HSE06-D3(BJ)//r2SCAN+rVV10 with a ωB97M-V cluster correction predicts that the reaction O-Zr(NEtMe)3* + H2S → O-Zr(NEtMe)2(SH)* + HNEtMe (co-reactant's ligand exchange; following O-H* + Zr(NEtMe)4 → O-Zr(NEtMe)3* + HNEtMe; the grafted Zr is bonded to one O and one OH of the surface) on (101) face of α-cristobalite (SiO2) bearing 4.9 single silanols (≡Si–OH) per square nanometre (simulation cell of area 1.63 nm²) (remark: r2SCAN+rVV10 missed its lab check on barriers) has an activation barrier (from an intermediate) of 0.71 eV, a transition-state energy (relative to the separated reactants) of -0.13 eV, a reverse barrier (from an intermediate) of 1.34 eV and an overall barrier (largest rise from any state to a later one, desorption included) of 1.23 eV.